DFT results

AcRhSi3 [Cmmm] | r²SCAN | K0: 107 GPa
K3Nb3O6(BO3)2 [Pmc21] | r²SCAN | K0: 125 GPa
Zr9Ta3Pd32Al14 [Cmm2] | r²SCAN | K0: 171 GPa
K2HfTe3 [C2/m] | r2SCAN+rVV10 | K0: 28 GPa